Relaxed structures from a DFT study of C on Al's site near the interface of amorphous Al2O3 on amorphous InGaZnO4

They can include metastable forms and reference structures, such as a clean host or a free molecule. Learned potentials proposed many of the starting structures, and made any amorphous part.

A periodic cell (Al51CGa20In20O158Zn20, charge +1), relaxed in HSE06:
270
Lattice="11 0 0 0 11 0 0 0 25.6374" pbc="T T T"
O 7.387 9.239 0.032
Ga 8.471 4.102 0.136
O 0.224 9.918 0.169
In 2.651 3.908 0.454
Zn 3.516 0.456 0.689
O 5.836 7.795 0.738
In 9.272 8.979 0.925
O 5.767 3.123 1.048
Ga 5.704 5.054 1.048
In 3.609 7.606 0.962
O 3.936 5.481 1.077
Zn 7.97 1.247 1.214
O 9.171 5.46 1.18
In 0.117 6.132 1.245
O 1.371 7.763 1.15
O 9.057 2.864 1.441
Zn 0.001 2.92 1.529
O 3.225 9.736 1.554
O 0.309 0.99 1.652
O 3.148 2.2 1.711
Zn 1.347 9.676 1.78
O 8.725 10.659 2.136
O 1.032 4.385 2.207
Ga 5.464 1.977 2.438
O 5.41 0.166 2.537
O 9.418 7.703 2.6
O 6.322 5.529 2.775
Ga 10.285 0.264 2.976
Zn 8.411 5.92 2.962
O 4.206 7.648 3.034
O 7.244 1.805 3.109
Ga 2.725 2.023 3.501
Zn 8.754 2.913 3.472
O 0.292 9.746 3.453
In 4.085 9.832 3.506
O 0.866 6.67 3.601
O 4.537 2.665 3.906
Ga 10.617 8.019 3.93
Zn 4.954 4.671 3.98
Ga 1.277 4.84 3.992
In 7.114 10.847 3.981
O 2.715 0.338 4.131
Zn 2.722 7.097 4.137
O 9.253 4.557 4.208
O 9.985 1.453 4.311
In 5.899 7.297 4.27
O 1.556 2.998 4.506
O 3.139 5.186 4.536
O 5.84 9.325 4.558
O 7.777 6.819 4.961
Zn 1.448 10.183 5.044
O 2.787 8.782 5.074
O 8.586 10.067 5.288
O 6.156 4.121 5.457
Ga 5.462 2.421 5.588
O 10.533 8.196 5.724
O 6.52 0.975 5.766
Zn 10.992 3.113 5.8
O 0.797 5.016 5.892
In 8.202 4.891 5.952
O 4.962 6.815 6.124
In 9.535 0.625 6.244
In 2.676 4.117 6.424
In 8.514 8.217 6.435
O 3.921 2.327 6.609
O 9.31 2.731 6.662
Zn 0.191 6.641 6.738
O 0.712 10.839 6.726
In 3.797 8.337 6.856
Zn 2.469 1.026 7.178
O 4.111 10.434 7.212
O 1.277 2.693 7.32
O 9.304 6.333 7.298
Zn 5.579 5.488 7.447
In 6.312 10.857 7.528
O 1.646 7.776 7.606
O 7.022 8.867 7.747
O 7.314 4.507 7.81
Ga 0.755 9.397 7.925
O 8.415 0.473 8.026
O 3.956 4.509 7.994
In 8.04 2.605 8.434
O 6.027 1.897 8.548
Ga 4.352 2.746 8.581
O 10.101 9.123 8.7
Zn 8.507 5.577 8.973
O 4.139 8.371 8.957
O 3.263 1.208 9.096
In 0.291 3.112 9.107
Ga 3.852 10.274 9.093
O 5.872 6.193 9.316
O 1.948 9.84 9.331
O 9.398 3.816 9.546
Zn 2.256 7.65 9.566
In 6.248 8.219 9.614
O 10.964 1.156 9.682
O 5.666 10.412 9.694
In 9.364 10.915 9.865
O 1.81 3.979 10.104
O 8.33 7.089 10.217
Ga 9.989 7.936 10.185
Zn 1.666 0.508 10.256
O 4.561 3.461 10.385
Ga 4.714 5.329 10.436
O 0.502 6.96 10.405
Zn 6.137 1.216 10.487
O 8.085 1.49 10.512
O 3.229 6.486 10.791
Ga 2.953 3.045 11.292
O 9.761 9.424 11.317
In 1.293 5.413 11.649
O 2.215 1.454 11.794
In 9.136 2.781 11.767
O 5.89 8.539 11.941
O 3.364 9.387 11.905
Zn 7.574 6.285 11.966
Ga 4.239 7.563 12.016
O 10.916 3.726 12.123
O 5.472 5.971 12.068
O 5.287 1.232 12.2
O 8.149 4.527 12.414
Zn 4.979 10.359 12.449
O 2.913 4.312 12.576
O 10.178 1.162 12.88
Ga 9.811 8.946 13.1
Ga 1.001 1.289 13.167
O 8.306 7.775 13.197
O 0.562 8.253 13.447
Ga 2.288 9.114 13.393
Zn 4.415 4.958 13.514
O 3.302 7.343 13.553
Ga 5.977 2.04 13.666
O 0.612 5.572 13.675
O 7.831 2.195 13.751
Ga 6.702 8.451 13.77
Al 10.983 3.97 13.883
O 5.911 3.832 14.036
O 1.536 10.752 13.995
Al 7.776 4.081 14.083
O 6.254 10.198 14.083
O 1.032 2.652 14.374
O 9.517 9.938 14.593
Al 0.678 6.949 14.677
In 9.321 1.071 14.84
O 9.492 3.826 14.865
O 7.507 5.597 15.061
O 3.127 9.222 15.138
O 5.361 1.46 15.345
O 5.802 7.632 15.255
O 4.198 5.717 15.416
Al 3.691 7.514 15.369
O 10.223 7.211 15.605
Al 1.984 10.424 15.742
Al 6.206 10.937 15.687
O 2.014 6.749 15.766
O 3.119 3.419 15.865
Al 5.898 5.731 15.898
Al 9.876 8.952 16.019
Al 1.435 2.55 16.139
Al 8.666 6.485 16.114
O 7.849 0.312 16.238
Al 2.527 5.057 16.161
O 2.269 1.018 16.316
Al 4.668 2.782 16.39
O 0.731 4.265 16.441
O 8.262 8.261 16.428
O 0.475 9.646 16.435
O 10.56 1.87 16.485
Al 9.881 3.578 16.723
O 5.821 4.116 16.805
O 5.582 9.765 16.837
Al 6.583 8.249 16.996
O 8.954 5.12 17.223
O 8.118 2.756 17.301
O 4.025 7.681 17.318
O 6.736 6.426 17.408
Al 7.355 4.28 17.666
O 2.768 10.156 17.676
Al 7.971 1.091 17.825
O 4.394 1.893 17.869
O 2.624 5.213 17.925
Al 4.243 9.325 17.897
Al 2.692 1.053 18.143
O 1.585 2.542 18.122
Al 1.008 9.559 18.143
Al 2.825 6.877 18.366
Al 1.128 4.306 18.494
O 10.307 3.463 18.583
O 1.47 7.935 18.605
O 6.588 0.452 18.726
Al 10.924 1.754 18.697
O 10.293 9.027 18.727
O 9.371 0.709 18.829
O 6.805 8.496 18.782
O 0.951 0.197 18.858
O 0.108 5.72 18.875
Al 7.288 6.797 19.222
Al 5.215 1.482 19.401
O 7.526 4.755 19.365
Al 9.501 5.018 19.354
Al 10.82 7.381 19.369
O 9.023 6.819 19.52
O 4.587 9.342 19.682
O 3.477 0.915 19.848
Al 9.482 10.2 19.775
Al 6.452 9.9 19.941
O 3.557 6.679 19.953
O 6.106 2.779 20.346
O 1.779 4.279 20.343
O 6.036 6.41 20.441
O 0.47 1.889 20.478
Al 1.016 0.214 20.738
O 8.055 9.919 20.706
Al 6.22 4.61 20.765
Al 4.831 7.736 20.831
O 5.649 0.359 20.928
Al 3.061 5.325 20.937
O 2.2 9.868 20.855
O 0.558 7.245 21.04
Al 3.889 10.559 20.957
O 9.779 4.663 21.105
O 10.566 10.294 21.111
Al 1.384 2.939 21.473
O 4.481 4.426 21.465
O 6.063 8.82 21.576
Al 6.57 1.701 21.716
Al 1.744 8.407 21.758
Al 0.329 5.585 21.895
O 3.506 8.044 22.071
O 8.246 2.126 22.273
O 7.186 4.696 22.323
O 2.815 2.382 22.424
Al 8.8 3.902 22.381
Al 7.617 9.18 22.358
O 2.278 5.821 22.454
O 1.055 0.491 22.563
O 0.555 3.865 22.655
O 3.94 10.833 22.79
Al 4.21 3.369 22.87
Al 10.677 10.256 22.901
O 9.272 9.1 23.036
O 5.646 2.335 23.084
O 7.087 10.862 23.195
Al 2.558 0.824 23.323
O 10.4 6.078 23.274
O 0.875 8.907 23.276
Al 3.428 6.857 23.392
O 7.681 7.288 23.415
Al 6.644 5.883 23.601
O 4.958 6.141 23.613
Al 9.431 7.434 23.664
Al 8.339 1.101 23.76
Al 5.387 10.681 23.831
O 9.307 3.862 24.134
O 9.943 0.477 24.164
Al 0.097 4.089 24.292
O 4.103 3.42 24.636
O 2.687 7.707 24.717
O 5.421 9.106 24.67
O 2.124 0.594 24.975
Al 5.652 2.401 24.964
Al 0.985 8.358 25.008
O 7.476 1.904 25.087
O 5.044 0.756 25.176
O 6.881 4.988 25.222
O 0.489 2.62 25.267
O 1.119 5.118 25.295
O 10.222 7.66 25.26
Al 0.391 0.78 25.412
C 6.234 8.701 25.584

A periodic cell (Al52Ga20In20O158Zn20), relaxed in r2SCAN:
270
Lattice="11 0 0 0 11 0 0 0 25.6374" pbc="T T T"
Ga 8.37 3.83 0.181
O 7.628 9.397 0.226
O 0.255 9.852 0.199
In 2.613 3.879 0.552
O 5.673 7.098 0.588
Zn 3.589 0.405 0.687
In 3.598 7.506 1.019
In 9.386 8.976 1.007
Ga 5.666 5.248 1.081
O 9.002 5.308 1.146
Zn 7.972 1.007 1.242
O 5.722 3.175 1.173
In 10.977 6.08 1.189
O 1.347 7.685 1.17
O 3.815 5.352 1.389
O 9.121 2.659 1.505
Zn 0.04 2.813 1.632
O 3.257 9.692 1.58
O 0.377 0.887 1.74
O 3.102 2.105 1.723
Zn 1.392 9.585 1.834
O 0.929 4.388 2.215
O 8.798 10.613 2.387
Ga 5.523 1.94 2.462
O 5.463 0.123 2.558
O 9.591 7.514 2.565
O 6.375 5.524 2.867
Zn 8.411 5.81 2.962
Ga 10.367 0.249 3.128
O 4.277 7.652 3.086
O 7.27 1.767 3.183
Ga 2.78 1.947 3.514
Zn 8.764 2.874 3.47
O 0.345 9.674 3.512
In 4.145 9.802 3.544
O 0.994 6.653 3.707
O 4.57 2.62 3.932
Zn 4.957 4.628 3.919
Ga 1.314 4.821 3.99
Ga 10.689 7.926 3.977
In 7.199 10.803 4.048
Zn 2.832 7.053 4.211
O 2.782 0.303 4.26
O 9.302 4.482 4.256
In 5.978 7.261 4.304
O 1.601 2.971 4.438
O 10.069 1.47 4.459
O 3.183 5.137 4.572
O 5.898 9.305 4.657
O 7.888 6.836 4.993
O 2.856 8.745 5.134
Zn 1.495 10.1 5.09
O 8.673 10.043 5.396
O 6.195 4.135 5.455
Ga 5.544 2.417 5.58
Zn 0.048 2.973 5.687
O 6.605 0.977 5.818
O 10.601 8.128 5.776
O 0.797 4.92 5.914
In 8.236 4.929 5.971
O 5.013 6.768 6.149
In 9.65 0.557 6.403
In 2.717 4.067 6.42
In 8.591 8.215 6.537
O 4.02 2.305 6.627
Zn 0.236 6.547 6.76
O 0.737 10.762 6.752
In 3.859 8.289 6.907
O 9.598 2.646 6.974
Zn 2.603 0.927 7.108
O 1.399 2.551 7.223
O 4.103 10.411 7.267
Zn 5.608 5.418 7.43
O 9.345 6.291 7.379
In 6.305 10.824 7.549
O 1.682 7.696 7.627
O 7.343 4.449 7.81
O 6.99 8.816 7.761
Ga 0.759 9.308 7.921
O 3.966 4.501 8.03
O 8.37 0.409 8.088
In 8.028 2.558 8.49
O 6.019 1.862 8.581
Ga 4.351 2.712 8.575
O 10.065 9.063 8.644
In 0.205 3.065 8.861
Zn 8.478 5.534 9.024
O 4.152 8.339 9.017
O 3.274 1.169 9.123
Ga 3.841 10.239 9.177
O 5.896 6.138 9.308
O 1.919 9.787 9.349
O 10.907 1.137 9.601
O 9.377 3.813 9.624
Zn 2.243 7.62 9.573
In 6.269 8.183 9.642
O 5.669 10.388 9.752
In 9.319 10.9 9.92
O 1.71 3.906 10.009
Ga 9.964 7.905 10.149
Zn 1.609 0.519 10.164
O 8.29 7.087 10.225
O 4.544 3.424 10.383
Ga 4.688 5.294 10.393
O 0.475 6.938 10.377
Zn 6.09 1.225 10.504
O 8.038 1.488 10.549
O 3.197 6.442 10.776
Ga 2.888 3.011 11.202
O 9.756 9.391 11.297
In 1.249 5.363 11.584
O 2.181 1.415 11.732
In 9.147 2.831 11.709
O 3.381 9.393 11.837
O 5.433 5.953 12.047
Zn 7.52 6.3 11.969
Ga 4.224 7.54 11.99
O 5.894 8.515 11.957
O 5.239 1.232 12.21
O 10.917 3.737 12.155
O 8.124 4.555 12.39
Zn 4.999 10.348 12.407
O 2.874 4.266 12.516
O 10.146 1.14 12.798
Ga 0.965 1.306 13.097
Ga 9.813 8.949 13.087
O 8.313 7.77 13.203
Ga 2.296 9.16 13.338
O 0.57 8.288 13.403
Zn 4.359 4.918 13.476
O 3.27 7.384 13.526
Ga 5.961 2.052 13.652
O 7.817 2.222 13.748
O 0.654 5.599 13.661
Ga 6.709 8.47 13.765
Al 0.002 4.011 13.905
O 5.885 3.849 14.012
O 1.529 10.785 13.952
Al 7.758 4.102 14.058
O 6.274 10.226 14.061
O 1.015 2.642 14.335
Al 0.698 6.993 14.638
O 9.517 9.957 14.57
In 9.326 1.089 14.793
O 9.477 3.884 14.838
O 7.483 5.63 15.029
O 3.146 9.28 15.102
O 5.777 7.666 15.234
O 5.352 1.485 15.344
Al 3.685 7.562 15.339
O 4.173 5.752 15.364
O 10.239 7.256 15.568
Al 1.988 10.476 15.694
Al 6.211 10.968 15.668
O 3.108 3.458 15.819
O 2.01 6.814 15.761
Al 5.871 5.776 15.864
Al 8.681 6.518 16.041
Al 9.877 8.994 16.017
Al 1.426 2.579 16.095
Al 2.511 5.101 16.12
O 7.858 0.337 16.218
O 2.277 1.06 16.296
O 10.554 1.911 16.43
Al 4.654 2.823 16.367
O 0.725 4.305 16.353
O 8.25 8.282 16.375
O 0.485 9.701 16.401
Al 9.86 3.614 16.679
O 5.796 4.164 16.771
O 5.573 9.798 16.812
Al 6.579 8.284 16.968
O 8.101 2.826 17.246
O 8.943 5.179 17.19
O 4.009 7.727 17.296
O 6.692 6.468 17.392
Al 7.327 4.349 17.635
O 2.765 10.218 17.673
Al 7.956 1.165 17.783
O 4.375 1.981 17.873
O 2.616 5.255 17.89
Al 4.231 9.37 17.876
Al 2.697 1.118 18.134
O 1.573 2.592 18.097
Al 1.012 9.624 18.113
Al 2.803 6.926 18.341
O 10.314 3.518 18.517
Al 1.122 4.363 18.477
O 1.457 8.002 18.588
O 6.546 0.543 18.651
Al 10.929 1.819 18.701
O 6.835 8.57 18.743
O 10.264 9.095 18.658
O 9.375 0.805 18.771
O 0.102 5.798 18.777
O 0.924 0.238 18.873
Al 7.274 6.853 19.202
O 7.516 4.819 19.331
Al 9.495 5.077 19.265
Al 10.798 7.443 19.328
Al 5.209 1.581 19.418
O 9.014 6.88 19.48
O 4.588 9.411 19.661
Al 9.51 10.303 19.708
O 3.446 0.998 19.846
Al 6.437 10.008 19.836
O 3.519 6.76 19.94
O 1.743 4.343 20.322
O 6.127 2.843 20.37
O 6.007 6.464 20.4
O 0.451 1.935 20.49
O 8.038 10.218 20.598
Al 0.999 0.251 20.765
Al 6.215 4.665 20.762
Al 4.849 7.812 20.81
O 5.64 0.439 20.894
Al 3.02 5.399 20.923
O 2.197 9.907 20.862
O 9.847 4.661 20.959
O 0.51 7.308 21.012
Al 3.88 10.655 20.956
O 10.535 10.302 21.108
O 4.432 4.47 21.419
Al 1.325 3.035 21.477
O 6.181 8.868 21.471
Al 1.752 8.421 21.748
Al 6.595 1.777 21.795
Al 0.209 5.673 21.872
O 3.544 8.097 22.071
Al 7.578 9.616 22.211
O 8.286 2.315 22.297
O 7.238 4.846 22.288
Al 8.923 4.165 22.42
O 2.194 5.939 22.428
O 2.734 2.502 22.474
O 1.024 0.501 22.583
O 0.459 3.95 22.677
O 3.93 0 22.753
Al 4.164 3.493 22.913
Al 10.627 10.234 22.908
O 9.883 6.033 22.998
O 9.075 9.056 22.992
O 7.067 0.159 23.105
O 5.653 2.534 23.114
Al 2.525 0.902 23.34
O 0.818 8.88 23.266
Al 3.439 6.902 23.384
O 4.874 5.98 23.552
Al 6.553 5.679 23.714
Al 8.423 1.319 23.786
Al 9.229 7.429 23.752
Al 5.341 10.765 23.868
O 7.51 7.118 24.127
O 9.938 0.451 24.18
O 9.343 3.761 24.211
O 5.399 9.124 24.286
Al 0.116 3.879 24.368
O 4.01 3.468 24.685
O 2.679 7.674 24.732
O 2.156 0.496 24.983
Al 5.66 2.607 25.034
Al 0.995 8.304 25.011
O 6.703 4.58 25.141
O 5.08 0.893 25.191
O 7.531 1.968 25.195
O 10.273 7.572 25.196
Al 6.53 8.238 25.202
O 0.552 2.491 25.343
O 1.033 5.062 25.269
Al 0.443 0.675 25.481
